Calculated properties

* Sn$_6$CuAu$_7$Pd$_2$ (space group No. 6), silver incorporated on the gold sublattice (site 5 of 7), 14.3% Ag: DFT-HSE06 (remark: doubtful: the cells may differ in a second way, such as a distortion that only some of them made, so their differences needn't come from the stated change) density of states within about 0.4 eV of the Fermi level 0.297 states/eV per atom
* Cd$_2$SSe(100) slab (space group No. 59), 7.8 Å film: DFT-PBEsol ionization energy 5.11 eV